First-principles data

[SevenNet-l3i5 (machine-learned potential)] monoclinic BaHfS4 in C2/c, #15: shear modulus (Hill average) = 8.53 GPa, Young's modulus (Hill average) = 23.02 GPa, Poisson's ratio (Hill average) = 0.349, longitudinal speed of sound in a polycrystal = 3.043 km/s, transverse speed of sound in a polycrystal = 1.464 km/s, elastic Debye temperature = 156.2 K
[mTASK] WS2 in P-6m2, at 1.5 GPa (remark: doubtful): mean electron mass = 0.40 electron masses
[r²SCAN] rhombohedral Zn5S3Se2 in R3m, #160, -2.25% uniaxial strain along [0001]: volume = 21 Å³ per atom
[rev-vdW-DF2] trigonal NbSn2S5Se in P3m1, #156, -0.75% uniaxial strain along [11-20]: calculated band gap = 0.0 eV
[MACE-MPA-0 (machine-learned potential)] orthorhombic MnFeCo2Ni4 in Pmm2, #25, -4.5% biaxial strain in the (001) plane: volume = 11 Å³ per atom
[LDA] TiIr2Ga in I4/mmm: density of states within about 0.2 eV of the Fermi level = 0.256 states/eV per atom, mean Fermi velocity = 7.208 10⁵ m/s
[LDA] tetragonal Fe6PtGe in P4/mmm, #123: net moment = 1.6 μB per atom
[r2SCAN+rVV10] Ge2In2S5 in P-3m1: calculated band gap = 0.5 eV
[HSE06] tetragonal FeGe2 (iron digermanide) in P4/mmm, #123, spins alternating (110) planes: net moment = 0.0 μB per atom
[r²SCAN] orthorhombic ScTaPd6 in Cmmm, #65: calculated band gap = 0.0 eV
[PBEsol] monoclinic In3Au2Sb3P2 in C2/m, #12: volume = 23 Å³ per atom
[PBEsol] tetragonal V2Ru4ZnSi in P4/nmm, #129, +1.5% biaxial strain in the (100) plane: density of states within about 0.4 eV of the Fermi level = 0.354 states/eV per atom, energy relative to the unstrained cell = 7.333 meV/atom, mean in-plane stress, positive in tension = 6.111 GPa
[r²SCAN] hexagonal LiICl2 in P63/mmc, #194, at 0.5 GPa: volume = 26 Å³ per atom
[MACE-MPA-0 (machine-learned potential)] GdAgOSe in P4/nmm: volume = 19 Å³ per atom
[PET-OMAD-S (machine-learned potential)] cubic Au12Zn3Cu in Im-3m, #229, -1.2% biaxial strain in the (001) plane: energy relative to the unstrained cell = 1.725 meV/atom, mean in-plane stress, positive in tension = -1.522 GPa
[LDA] orthorhombic CrB2 (chromium diboride) in Cmmm, #65, spins 90° spiral (remark: doubtful: it includes the strain energy of another functional's geometry): energy relative to the parallel start = -13.28 meV per Cr atom
[r²SCAN] tetragonal VNi3Se4 in P-42m, #111, +2% biaxial strain in the (001) plane: volume = 20 Å³ per atom
[LDA] tetragonal PbCdSe2 in I-42d, #122: volume = 32 Å³ per atom
[SG4] hexagonal Hf3Ti3CoSb2 in P-62m, #189: elastic constant C33 = 195.7 GPa, elastic constant C44 = 80.77 GPa, Poisson's ratio (Hill average) = 0.275, longitudinal speed of sound in a polycrystal = 4.831 km/s, transverse speed of sound in a polycrystal = 2.692 km/s, elastic Debye temperature = 337.1 K
[vdW-DF-C09] tetragonal Ir2RhCo4Ni in P4/mmm, #123: calculated band gap = 0.0 eV
[rSCAN] SrCrF6 in R-3m: net moment = 0.2 μB per atom
[PBEsol] lonsdaleite germanium: lowest optical phonon at the zone centre (negative if imaginary) = 50.83 cm⁻¹
[PBEsol] SrSc2HfO6 in P-6m2: volume = 14 Å³ per atom
[PBEsol] tetragonal CdAs2 (cadmium diarsenide) in I4122, #98, -1% biaxial strain in the (110) plane: volume = 24 Å³ per atom